Simulation summary

SevenNet-l3i5 (machine-learned potential) gives FeCoPdNi (space group P2/m) a formation energy from the elements of 0.04 eV atom⁻¹.
SG4 gives LaAg2Cd2 (space group I4/mmm) a formation energy from the elements of -0.14 eV atom⁻¹.
DFT-PBEsol gives MgHg2Zn2S5 (space group C2221) a formation energy from the elements of -0.66 eV atom⁻¹.
DFT-r2SCAN predicts that UCo2Ge2 (space group I4/mmm) (remark: doubtful) has a formation energy from the elements of -0.33 eV atom⁻¹.